DFT results

- Ga2PdYZn in I-4m2, #119: DFT-r2SCAN ε″ (interband, 3 eV) 9.2, ε″ (interband, 5 eV) 9.0
- GeSbY in Cmcm, #63: DFT-r2SCAN Y 4d partial density of states at the Fermi level per eV per Y atom 0.30, Ge 4s partial density of states at the Fermi level per eV per Ge atom 0.009, Ge 4p partial density of states at the Fermi level per eV per Ge atom 0.16, Sb 5s partial density of states at the Fermi level per eV per Sb atom 0.049, Sb 5p partial density of states at the Fermi level per eV per Sb atom 0.21
- Mg6CdIn in P-6m2: DFT-r2SCAN ε″ (interband, 3 eV) 4.8, ε″ (interband, 5 eV) 0.80
- Au3Ca2GaZn4 in P-4m2, #115: DFT-r2SCAN 450 nm reflectance 71 %, 550 nm reflectance 75 %, 633 nm reflectance 77 %, 650 nm reflectance 77 %